Calculated properties

Compound	Space group	Method	Volume-specific absorption cross-section σ<sub>abs</sub>/V of a small sphere in H₂O (400–700 nm) [μm²/μm³]	Volume-specific absorption cross-section σ<sub>abs</sub>/V of a small sphere in H₂O (700–1350 nm) [μm²/μm³]
Ti<sub>3</sub>Ga<sub>2</sub>Al	Cmmm	r2SCAN	15	6.7
CaY<sub>4</sub>Pd<sub>5</sub>	P4/mmm	r2SCAN	35	7.1